Calculated properties

Sr2CuO2I in Pmmn by HSE06 => calculated smallest direct gap 3.61 eV
Ra₃Y₂O₅Se in P4/mmm by HSE06 => calculated smallest direct gap 3.53 eV
KTl₂InCl₄ in Imm2 by HSE06 => calculated smallest direct gap 1.99 eV
GaOCl in P4/nmm by HSE06 => calculated smallest direct gap 4.14 eV